Computed values

formula, space group, system, functional, remark, surface energy σ [J/m^2]
Th3BiSb3, R3c, (01-12) surface, r2SCAN+rVV10, -, 1.16
Os3V5B12(10-18), No. 187, -, r²SCAN, -, 3.03
L21 AlMnCu2(110), -, -, r²SCAN, -, 1.58
Ag2NO3F(10-10), No. 187, -, r²SCAN, -, 0.04
BaSe3 (barium triselenide), No. 113, (100) surface, r²SCAN, -, 0.38
GaMn4CuSe8(111), No. 216, -, r²SCAN, -, 0.47
Fe6MnSi(111), No. 65, -, r²SCAN, -, 2.42
Sb2B9N9HBr3(103), No. 5, -, r2SCAN+rVV10, perhaps lowered by a distortion, 0.13
Mo3VNa2K2O12(001), No. 99, -, r²SCAN, -, 0.97
Co2W5Ti3(110), No. 123, -, r²SCAN, -, 2.92
NiFe3Ge4(10-11), No. 146, -, r²SCAN, -, 1.11
Ga5Cu3V12N4(12-32), No. 146, -, r²SCAN, -, 2.60
PtHf3C2(170), No. 63, -, r²SCAN, -, 1.66
InLiNaGe(0001), No. 164, -, r²SCAN, -, 0.21
Hf2TiN, Immm, (103) surface, r²SCAN, -, 1.92
GeNb4Te8, Imm2, (001) surface, r²SCAN, -, 0.30